First-principles data

ωB97X-D3(BJ) predicts that gaseous GeCl(OMe) (name: chloro(methoxo)germanium) has a Hirshfeld atomic charge of Ge of 0.40 e, a Hirshfeld atomic charge of Cl of -0.21 e and a Hirshfeld partial charge on the methoxido ligand of -0.18 e.
ωB97X-D3(BJ) predicts that gaseous GeCl3(OH)⁻ (doublet, anion of: trichloro(hydroxy)germane) has a Hirshfeld atomic charge of Ge of 0.26 e, a minimum Hirshfeld atomic charge q(Cl) of -0.39 e, a most positive Hirshfeld charge on a single Cl atom of -0.29 e, a Hirshfeld charge on the hydroxyl group of -0.25 e, a Hirshfeld ρ_s(Ge) of 0.46 and a lowest Hirshfeld spin population on a single Cl atom of 0.09.
ωB97X-D3(BJ) gives gaseous GeHF⁻ (doublet, anion of: fluorogermylene) a Hirshfeld atomic charge of Ge of -0.43 e, a Hirshfeld atomic charge of H of -0.19 e, a Hirshfeld atomic charge of F of -0.38 e, a Hirshfeld ρ_s(Ge) of 0.91, a Hirshfeld ρ_s(H) of 0.04 and a Hirshfeld ρ_s(F) of 0.05.
ωB97X-D3(BJ) gives gaseous GeF2(NH2)2⁻ (doublet, anion of: diaminodifluorogermane) a Hirshfeld atomic charge of Ge of 0.25 e, a Hirshfeld net atomic charge on each fluorine of -0.38 e, a min. Hirshfeld charge, single NH2 ligand of -0.25 e, a highest sum of Hirshfeld atomic charges within one amido ligand of -0.24 e, a Hirshfeld ρ_s(Ge) of 0.65 and an unpaired spin population on each fluorine from Hirshfeld analysis of 0.10.
ωB97X-D3(BJ) gives gaseous GeH(NH2)2 (name: diamidohydridogermanium) a Hirshfeld atomic charge of Ge of 0.28 e, a Hirshfeld atomic charge of the terminal H on the Ge centre of -0.06 e, a partial charge carried by each NH₂ moiety in the Hirshfeld scheme of -0.11 e, a Hirshfeld ρ_s(Ge) of 0.63, a Hirshfeld spin population ρ_spin of the single-atom H substituent on the central Ge of 0.10 and an algebraically smallest sum of Hirshfeld atomic spin populations over one amido ligand of 0.12.
ωB97X-D3(BJ) predicts that gaseous GeCl3 (name: trichlorogermyl radical) has a Hirshfeld atomic charge of Ge of 0.38 e, a Hirshfeld net atomic charge on each chlorine of -0.12 e, a Hirshfeld ρ_s(Ge) of 0.59 and an unpaired spin population on each chlorine from Hirshfeld analysis of 0.14.
ωB97X-D3(BJ) predicts that gaseous GeEt2Cl2⁻ (doublet, anion of: dichlorodiethylgermane) has a Hirshfeld atomic charge of Ge of 0.22 e, a net Hirshfeld charge on each C2H5 ligand of -0.20 e, a Hirshfeld net atomic charge on each chlorine of -0.41 e, a Hirshfeld ρ_s(Ge) of 0.55, a Hirshfeld spin population on each ethyl ligand of 0.08 and an unpaired spin population on each chlorine from Hirshfeld analysis of 0.15.